Simulation summary

Calculations on the reaction CH3OH* → CH3* + OH* on Ru(0001) precovered with 1.9 (MeCp) per nm² (1.59 nm² of surface per periodic cell) with rev-vdW-DF2 (remark: this method missed its lab check on clean surfaces' barriers) yield an energy barrier for the surface reaction from the adsorbed initial state of 1.43 eV, a reverse reaction barrier with respect to separately adsorbed products of 2.40 eV and a transition-state energy referenced to the vapour-phase reactant of 0.85 eV.
With PBEsol ΔSCF on r2SCAN+rVV10 geometries, we obtain for an F atom (bonded to Ga of the surface) of reacted SF6 (split into F3S (with no bond to the surface), F (on In), F (on As) and F (on Ga)) on bare In0.5Ga0.5As(110) (coverage 0.69 per nm²) (remark: not checked against measurements; the alloy is an ordered stand-in; other products may be lower) a F 1s XPS chemical shift referenced to the F atom bonded to S in the free SF6 molecule of -5.80 eV.
With PBEsol on r2SCAN geometries, we obtain for a Hf_Si center in orthorhombic zirconium disilicide (Cmcm, orthorhombic) (lowest-energy inequivalent site, rich limits bounded by the elemental phases or spontaneous vacancy formation, competing compounds not considered) (remark: not checked against measurements) a heat of solution of bulk hafnium at the Zr-rich limit of 0.26 eV and a heat of solution of bulk hafnium at the Si-rich limit of 1.40 eV.
With hybrid DFT (HSE06), we obtain for a F_i-P_N pair in alpha-gallium(III) nitride (spin state with total moment 0 μB for defect charge +1 and 1 μB for defect charge 0) (remark: one charge is never the lowest (negative U); one vibration describes it poorly; such barriers missed their lab check, and real ones can be far lower) a ΔEb for electron capture, q = +1 (classical, from potential energy curves along the configuration coordinate) of 0.11 eV and an Eb,p (classical, CC diagram, q = 0 before capture) of 0.02 eV.
Calculations on Pt at the Σ11 (113)[1-10] symmetric tilt grain boundary in fcc Cu (one solute atom per 0.85 nm²) with DFT-PBEsol (remark: the same calculation in r2SCAN missed its lab check) yield a min E_seg vs. substitutional solute in bulk Cu (E_seg < 0: segregation favored) of -0.14 eV.
Calculations on an As_Si-Al_Si pair in quartz (silicon dioxide) (P3221, trigonal) (energetically preferred configuration in each charge state) with DD-r2SCAN (remark: not checked against measurements) yield a relaxation volume in charge state 0 of 4.3 Å3, a formation energy sensitivity to equibiaxial tensile strain in the (001) plane for the defect with charge 0, ∂E_form/∂ε of -17 meV/%, a minimum ∂E_form/∂ε over orientations, uniaxial tension along [100] with lateral relaxation, charge state 0 of -22 meV/% and a strain derivative of the defect formation energy for uniaxial stress along [100] (tensile strain positive), charge state 0, maximum over defect orientations of 14 meV/%.
Calculations on an O atom (bonded to 4 Zn; 3.74 Å from the defect) (the higher in shift of 2 such) at an O vacancy (charge 0; the missing O was bonded to 4 Zn; nearest metals Zn at 1.5 Å, Zn at 1.5 Å, Zn at 1.9 Å, Zn at 2.4 Å and Zn at 3.4 Å) in amorphous GaZnO_x (Ga/Zn = 1/5) with DFT (r2SCAN) (remark: not checked against measurements; a learned potential made the glass; with the core hole its sign may differ) yield an O 1s XPS binding energy shift (initial-state approximation) referenced to the mean of all O sites in the defect-free film of 0.14 eV and an initial-state chemical shift of the O 1s XPS binding energy from the same atom's defect-free value of -0.12 eV.
Calculations on a Va_B-N_B pair in h-boron nitride (at the measured lattice, charge 0, spin 1/2, about Cs symmetry, nucleus: N with 2 B at 1.38 to 1.40 Å, 2.47 Å from the atom with the most spin) with hybrid DFT (HSE06) yield a p contribution to the site's PAW-sphere spin magnetisation of 0.275 electrons.
Calculations on an Y_Ti center in tetragonal titanium trialuminide (I4/mmm, tetragonal) (chemical potentials bounded by the elemental phases or spontaneous vacancy formation, competing compounds not considered) with DFT (r2SCAN) (remark: not checked against measurements) yield a heat of solution of bulk yttrium at the Ti-rich limit of 1.23 eV and a heat of solution of bulk yttrium at the Al-rich limit of -0.52 eV.
With r2SCAN+rVV10, we obtain for a single magnesium adatom on the chlorine-terminated (111) surface of silicon (one chlorine atom per top-layer atom) (remark: the adatom is metastable, as it's lower once it enters or rearranges the surface) a shortest distance to an Cl atom at the most stable adsorption site of 2.37 Å, a had at the global-minimum site (zero at the clean surface's outermost atom) of -0.48 Å, a net Bader charge at the lowest-energy adsorption site of 1.68 e and a magnitude of the adatom's Hirshfeld magnetic moment (spin only) at the lowest-energy site of 0.00 Bohr magnetons.
Calculations on gaseous CBr3 (name: tribromomethyl radical) with binary-encounter-Bethe (BEB) theory on G0W0 levels//ωB97X-D3(BJ) (remark: not checked against measurements) yield a total EI cross section (10 eV) of 0.166 Å², a total EI cross section (12 eV) of 0.843 Å², a total EI cross section (15 eV) of 3.11 Å², a total EI cross section (20 eV) of 6.78 Å², a total EI cross section (30 eV) of 11.3 Å² and a total EI cross section (50 eV) of 14.3 Å².
With HSE06 on r2SCAN geometries, we obtain for an O atom (bonded to 1 In and 3 Zn; 3.22 Å from the defect) at an O vacancy holding two H (charge +2; as one H on metal and a hydroxyl; the missing O was bonded to 2 In and 1 Zn; nearest metals Zn at 1.9 Å, In at 2.0 Å, In at 2.0 Å, In at 3.2 Å and Zn at 3.9 Å) in amorphous InZnO_x (In/Zn = 1/2) (remark: such values missed their lab check; a learned potential made the glass) a ¹⁷O quadrupole coupling constant (C_Q) of -3.48 MHz.
With DFT-PBEsol, we obtain for the (0 1 -1 10) surface of Co (P63/mmc) (unreconstructed, vicinal to (0001)) (remark: not checked against measurements) a work function φ of 4.84 eV.
Calculations on rock salt AlN with Hf on 2.08% of the cation sites and C on 2.08% of the anion sites (stress-free, one quasi-random Al47HfCN47 cell) with r2SCAN+rVV10 (remark: this method missed its lab check) yield a relative energy with respect to the wurtzite phase of 303.6 meV per formula unit.
Calculations on the H-decorated V_O near the interface between SiO2 and the polar GaN surfaces (amorphous SiO2 on GaN(000-1) (N face), interface no. 2, 1.4 Å from the interface into the SiO2) with DFT (r2SCAN) (remark: one site in one model; one charge is only metastable; the passivant doesn't stay bonded at the defect; the same calculation in HSE06 missed its lab check) yield an ε(+1/0) − E_VBM, GaN of 3.52 eV.
With rev-vdW-DF2, we obtain for *HCHO → *CH2 + *O on CH2CHCHCH2*-precovered Mo(110), 1.8 CH2CHCHCH2* nm⁻² (1.12 nm² of surface per periodic cell) (remark: this method missed its lab check on clean surfaces' barriers; the layer has a lower arrangement that the search missed; any barrier to entering the layer is left out) a transition-state energy referenced to the vapour-phase reactant of -1.98 eV.
Calculations on a Va_C-Si_C pair in 4H-carborundum (energetically preferred configuration in each charge state) with DFT (r2SCAN) (remark: not checked against measurements) yield a minimum principal component of the elastic dipole tensor for q = 0 (positive = expansive) of 8.9 eV, a second-largest principal component of the elastic dipole tensor for charge state 0 (positive if the defect expands the lattice) of 9.7 eV and a maximum eigenvalue of the elastic dipole tensor Pij for q = 0 (positive = expansive) of 36.6 eV.
Calculations on layered hexagonal (held flat) AlN with In on 4.17% of the cation sites and Y on 4.17% of the cation sites (stress-free, one quasi-random Al44In2Y2N48 cell) with DFT (r2SCAN) (remark: the same calculation in HSE06 missed its lab check) yield a computed Eg (counting any defect levels) of 3.31 eV.
With DFT-PBEsol, we obtain for a Zr_i center in zircon-type hafnium orthosilicate (in the lowest-energy configuration along its migration path) (remark: a rival form or path lies close; not checked against measurements) a relaxation volume for q = +4, EF at the VBM of 17.6 Å3 and a relaxation volume in charge state +4 with the Fermi level at the conduction band minimum of 32.2 Å3.
With BEEF-vdW on rev-vdW-DF2 geometries, we obtain for an ordered monolayer of the amine C4H11N (R-NH2 → RNH2*, R = butyl) on bare W2N(001) crystallizing in the tetragonal β-Mo2N type (3.64 molecules/nm², 2 per cell) (remark: not checked against measurements; the uncoated surface has a lower, rebuilt form) an energy of reaction per attached molecule starting from the unfunctionalised substrate and the gas (negative if downhill) of -1.18 eV.
Calculations on yttrium diffusion by exchange with a vacancy in hexagonal niobium diboride (P6/mmm, hexagonal) (replacing niobium, with a niobium-site vacancy as its partner) with DFT (r2SCAN) (remark: not checked against measurements; the ideal crystal is unstable in this method; activation energies built on it missed their lab check) yield a migration energy in the (001) plane of 5.99 eV, an upper bound on the migration barrier for three-dimensional diffusion of 9.86 eV and a peak energy of the highest impurity–vacancy exchange step, measured from the most strongly bound impurity–vacancy pair of 5.32 eV.
With HSE06 on r2SCAN geometries, we obtain for a Zn atom (bonded to 4 O and 1 H; to 4 O without the defect; 2.03 Å from the defect) at an O vacancy holding one H (charge +1; as H on metal; the missing O was bonded to 2 Ga and 1 Zn; nearest metals Ga at 1.7 Å, Ga at 1.7 Å, Zn at 2.6 Å, Ga at 3.5 Å and Zn at 3.5 Å) in amorphous indium gallium zinc oxide with an atomic ratio of In:Ga:Zn = 2:3:1 (remark: such values missed their lab check; a learned potential made the glass; includes a lasting rearrangement of the glass) a ⁶⁷Zn C_Q of -17.6 MHz.
With LC-ωPBE + transition-state theory with a kT/h prefactor, we obtain for a Ga dangling bond (backed by three N) near the interface of SiO2 on the polar faces of Al0.25Ga0.75N (0.6 Å into the Al0.25Ga0.75N from interface 1, the metal face, (0001), of Al0.25Ga0.75N against SiO2, total charge 0, reaction: among the atoms of Ga• + H2S, a step that breaks Ga-O and S-H and forms Al-S, Ga-O and O-H) (remark: one path at one site in one model; a more direct path may be much lower; more than one step, with one saddle converged; not checked against measurements) a base-10 logarithm of the zero-point-corrected forward rate in s⁻¹ at 125 °C of -2.6, a base-10 logarithm of the zero-point-corrected forward rate in s⁻¹ at 400 °C of 3.9, a log10 k_−1 (k_−1 in s⁻¹, reverse step, ZPE-corrected) at 125 °C of -2.5 and a log10 k_−1 (k_−1 in s⁻¹, reverse step, ZPE-corrected) at 400 °C of 4.0.
Calculations on a single Pt adatom at a close-packed step on the Ir(100) surface with transition-state theory on RPBE with r2SCAN+rVV10's prefactor (remark: the same calculation in r2SCAN+rVV10 missed its lab check on barriers) yield a periphery-diffusion hopping rate per path along the foot of the step at 25 °C of 14 s⁻¹, a periphery-diffusion hopping rate per path along the foot of the step at 100 °C of 2700 s⁻¹, a periphery-diffusion hopping rate per path along the foot of the step at 250 °C of 1.1e+06 s⁻¹ and a periphery-diffusion hopping rate per path along the foot of the step at 400 °C of 3.1e+07 s⁻¹.
Calculations on the aqueous-phase attack of the HF2⁻ ion that cleaves the Si–N bond of Si(OH)3-NH2 (a cluster representing silicon nitride) (associative attack at 1 molar etchant, with 2 more water molecules included explicitly) with ωB97M-V/C-PCM//B3LYP-D4 (remark: this method missed its lab check) yield a reactant-complex free energy at 25 °C, referenced to the free reactants of 19.5 kJ mol⁻¹, a Gibbs free energy change at 25 °C from the separated reactants to transition state 1 (Si-F bond-forming step) of 46.0 kJ mol⁻¹, a Gibbs free energy of the intermediate (adduct) relative to the separated reactants at 25 °C of -17.7 kJ mol⁻¹, a Gibbs free energy of TS2 (Si–N bond cleavage) relative to the separated reactants at 25 °C of -14.0 kJ mol⁻¹ and a free energy of the product complex with respect to the isolated reactants at 25 °C of -28.1 kJ mol⁻¹.
With RPBE on rescaled r2SCAN geometries, we obtain for a free-standing 1.08 nm thick (001) film of Al3Zr (I4/mmm) (D023 structure, 7 atomic layers, both faces Al-terminated and cut 2.14 Å above the next Al/Zr layer, 300 K, current along [110]) (remark: not checked against measurements) a ballistic Landauer conductance per unit width at μ − EF = -0.2 eV of 8.22 G₀/nm, a ballistic Landauer conductance per unit width at μ − EF = -0.1 eV of 8.42 G₀/nm, a ballistic Landauer conductance per unit width at μ − EF = +0.1 eV of 7.40 G₀/nm and a ballistic Landauer conductance per unit width at μ − EF = +0.2 eV of 7.47 G₀/nm.
Calculations on wurtzite-structure AlN containing 6.25 at.% magnesium and 2.08 at.% tungsten relative to total cations (fully relaxed, one Al44Mg3WN48 SQS, lowest unconstrained polarization switching pathway found for 48 f.u.) with DFT (r2SCAN) (remark: not checked against measurements) yield a switching barrier Eb of 73.4 meV per formula unit.
With DFT (r2SCAN), we obtain for a Cl_i center in hexagonal tantalum mononitride (P-6m2, hexagonal) (ground-state site, kick-out geometry with Cl on the N site, Cl neighbors: 6 Ta and 4 N, matrix N shifted off-lattice) a shortest Cl-Ta interatomic distance of 2.25 Å, a shortest Cl-N interatomic distance of 2.30 Å and a d(Cl–V_N) with the vacancy at the nearest ideal N site of 0.14 Å.
Calculations on an H atom (of a hydroxyl; nearest O at 1.005 and 1.56 Å; its O has Ga at 1.91 Å (which has 4 O), Zn at 1.98 Å (4 O), Zn at 2.24 Å (5 O)) at an O vacancy holding two H (charge +2; as one H on metal and a hydroxyl; the missing O was bonded to 3 Ga; nearest metals Ga at 1.8 Å, Ga at 1.8 Å, Ga at 2.5 Å, Ga at 3.3 Å and Ga at 3.4 Å) in amorphous Ga-Zn oxide (Ga:Zn = 5:1) with HSE06 on r2SCAN geometries (remark: such values missed their lab check, which had only other elements; a learned potential made the glass) yield a ²H QCC (C_Q) of 0.176 MHz and a quadrupolar asymmetry parameter ηQ of 0.03.
With LAK on r2SCAN geometries, we obtain for an In atom (bonded to 6 O; 3.46 Å from the defect) at an O vacancy (charge +2; the missing O was bonded to 4 In; nearest metals In at 2.1 Å, In at 2.1 Å, In at 2.6 Å, In at 3.0 Å and In at 3.5 Å) in In2O3 in the amorphous state (remark: such values missed their lab check, which had only other elements; a learned potential made the glass) a ¹¹⁵In NQCC (C_Q) of 327 MHz.
With LC-ωPBE-D3(BJ)/SMD//B3LYP-D4, we obtain for the breaking of the Mo-O bond in a cluster model of MoO3, MoO2(OH)-OMoO2OH, on reaction with H3PO4 in the aqueous phase (+1 explicit H₂O, etchant 1 mol/L, metal coordinates the incoming group first) (remark: this method missed its lab check; includes the metal's uptake of water; the metal may hold too few waters; forms with a further bridge, which can be much lower, were left out) a Gibbs free energy change at 25 °C from the separated reactants to transition state 1 (Mo-O bond-forming step) of 3.2 kJ mol⁻¹, a Gibbs free energy of the intermediate (bond intact, new non-water ligand on the metal) relative to the separated reactants at 25 °C of -19.8 kJ mol⁻¹, a ΔG_TS2 (Mo-O breaking + H transfer, T = 25 °C, relative to the free reactants) of 16.1 kJ mol⁻¹ and a free energy of the product complex with respect to the isolated reactants at 25 °C of 12.4 kJ mol⁻¹.
Calculations on the polar Pca2₁ phase of Hf0.5Zr0.5O2 with 12.5 cat.% Y and 6.25 cat.% Mo (fully relaxed, single Hf13Zr13Y4Mo2O64 SQS) with DFT (r2SCAN) (remark: not checked against measurements) yield an isotropic aggregate bulk modulus, (KV + KR)/2 of 173 GPa and a G_VRH of 91 GPa.